band-to-band tunnelling in the simulated diode, from HSE06-matched PBE bands predicts that AlInP2 (0.68 µm, 1e15 cm⁻³ doping) (remark: an upper limit) has a log10 of the tunneling current density at breakdown of -20 A/cm².

r²SCAN predicts that Ge3SiO8 [P3221] has a magnetic moment per atom of 0.00 μB/atom.